Simulation summary

[r2SCAN] interstitial H at the Σ3 (111)[1-10] symmetric tilt grain boundary in diamond-cubic Si, most stable site, charge +1, one solute atom per 1.16 nm² (remark: no finite-size charge correction): shortest H-Si distance from the solute = 1.59 Å, Bader charge of the H solute = -0.76 e, Hirshfeld magnetic moment of the H solute = 0.00 μB, Voronoi volume of the H solute = 18.8 Å³